First-principles data

* Ge, substitutional Bi dopant, net charge +1 e: DFT-PBEsol d_Bi–Ge (4 nearest Ge) 2.70 Å